Calculations on In6Bi(11-20) surface (space group R-3) (outermost layer In, subsurface In and In) with DFT-r2SCAN yield a mean tensile surface stress (τ11 + τ22)/2 of 0.0 N/m. With DFT-r2SCAN, we obtain for Cu2AuGa(010) surface (space group Pmmn) (outermost layer half a layer of AuGa, subsurface 2 Cu) a mean tensile surface stress (τ11 + τ22)/2 of 1.1 N/m. With DFT-r2SCAN, we obtain for hexagonal MgB2(0001) surface (outermost layer half a layer of Mg, subsurface 2 B) a mean tensile surface stress (τ11 + τ22)/2 of 0.8 N/m. With r2SCAN+U+rVV10, we obtain for KMo2O2Cl7(010) surface (space group C2/c) (outermost layer Cl (out of KCl3), subsurface O2Cl2, 2 Mo, 2 Cl, KCl2 (out of KCl3) and KCl3) a mean tensile surface stress (τ11 + τ22)/2 of 0.0 N/m. Calculations on Cs3MgH5(110) surface (space group I4/mcm) (outermost layer half a layer of Cs2H2, subsurface Cs) with DFT-r2SCAN yield a mean tensile surface stress (τ11 + τ22)/2 of 0.0 N/m. With r2SCAN+rVV10, we obtain for the (010) surface of C6H3B3F9K3 (space group P-1) (ending in F over KHF) a mean tensile surface stress (τ11 + τ22)/2 of 0.3 N/m. Calculations on ErZnAl(10-10) surface (space group P6_3/mmc) (outermost layer ZnAl, subsurface 2 Er) with DFT-r2SCAN yield a mean tensile surface stress (τ11 + τ22)/2 of 2.3 N/m. With DFT-r2SCAN, we obtain for Mn3Co4Ga(101) surface (space group I4/mmm) (outermost layer half a layer of Ga, subsurface Co) a mean tensile surface stress (τ11 + τ22)/2 of -0.8 N/m. Calculations on ErCoC2(100) surface (space group Amm2) (outermost layer half a layer of Er, subsurface CoC2) with DFT-r2SCAN yield a mean tensile surface stress (τ11 + τ22)/2 of 0.8 N/m. With DFT-r2SCAN, we obtain for delta′-Ti2N(101) surface (space group I4_1/amd) (outermost layer Ti, subsurface TiN) a mean tensile surface stress (τ11 + τ22)/2 of 0.8 N/m. With r2SCAN+rVV10, we obtain for the (110) surface of vacancy-ordered double perovskite Rb2ZrCl6 (space group Fm-3m) (ending in half a plane of Cl over Rb2ZrCl2) a mean tensile surface stress (τ11 + τ22)/2 of 0.0 N/m. Calculations on Sc4PtZn2Ga(10-11) surface (space group R-3m) (outermost layer half a layer of Ga, subsurface Sc) with DFT-r2SCAN yield a mean tensile surface stress (τ11 + τ22)/2 of 1.1 N/m. With DFT-r2SCAN, we obtain for Ti3TaN(110) surface (space group Pm-3m) (outermost layer half a layer of Ti, subsurface TiTaN) a mean tensile surface stress (τ11 + τ22)/2 of 1.3 N/m. With DFT-r2SCAN, we obtain for the (001) surface of SrIrSi2 (space group Cmcm) (ending in SrIrSi2 over SrIrSi2) a mean tensile surface stress (τ11 + τ22)/2 of 2.8 N/m. With DFT-r2SCAN, we obtain for half-Heusler TiRhSb(100) surface (space group F-43m) (outermost layer half a layer of Rh, subsurface TiSb) a mean tensile surface stress (τ11 + τ22)/2 of 1.6 N/m. With DFT-r2SCAN, we obtain for the (102) surface of MgZn3Se4 (space group I-42m) (ending in MgZn3Se4 over MgZn3Se4) a mean tensile surface stress (τ11 + τ22)/2 of 0.3 N/m.